Simulation summary

At the LDA level, Ga2Al2SbP3 [No. 156] (remark: doubtful: it includes the strain energy of another functional's geometry) shows an energy of mixing from GaAlP2 and GaAlSb2 in the P3m1 structure of 75.64 meV/atom.
At the LDA level, GaAlSbP [No. 156] (remark: doubtful: it includes the strain energy of another functional's geometry) shows an energy of mixing from GaAlP2 and GaAlSb2 in the P3m1 structure of 112.7 meV/atom.